Computed values

1. orthorhombic Au13Pd3 in Amm2, no. 38, (111) face: r²SCAN ΔE_H* (r2SCAN) -0.40 eV, r²SCAN adsorption energy of OOH 4.06 eV, difference in adsorption energy (H minus OOH) at the r2SCAN level -4.46 eV